Formula, Space group, Case, Theory, Remark, Result
α-CTa2, P-3m1, "neutral Ta vacancy, 27-atom cell, C-rich", r2SCAN, doubtful: it includes the strain energy of another functional's geometry, defect formation energy 4.38 eV
Hf₂SiGeTe₈, No. 8, -, PET-MAD-S 1.6 (machine-learned potential), doubtful: it includes the strain energy of another functional's geometry, energy of mixing from HfGeTe4 and HfSiTe4 in the Cmc21 structure 1.003 meV/atom
(001)-oriented B20 MnSi surface, -, 6.7 Å film, r2SCAN, doubtful: it includes the strain energy of another functional's geometry, surface energy 1.82 J/m2
1T-HfSe₂, No. 164, -, PBE+D3(BJ), -, volume 24.2 Å³/atom
NbAs2, C2/m, "(100) surface, 4.1 Å film", revPBE, doubtful: it includes the strain energy of another functional's geometry, surface energy 0.81 J/m2
PbCdTe2, R-3m, "(11-20) surface, 8.8 Å film", PBEsol, -, ionization energy 4.76 eV
Al₃B₅N₈, No. 8, "sulfur replacing nitrogen (site 4 of 6), 1 in 16", r2SCAN, -, net spin moment of the cell 1 μB; largest spin moment on one atom 0.234 μB
alpha-CdSO4, Pmn21, "(100) surface, 6.5 Å film", r2SCANh+D4, -, theoretical band gap 4.66 eV